DFT results

## C8H9NO3 in P2_1, #4
r2SCAN+rVV10 shifted to the HSE06 gap results
principal refractive index at 589 nm (axis inclined 34° to c): 1.57
refractive index n_b at 589 nm: 1.79
refractive index at 589 nm in a direction 46° from the a axis: 2.13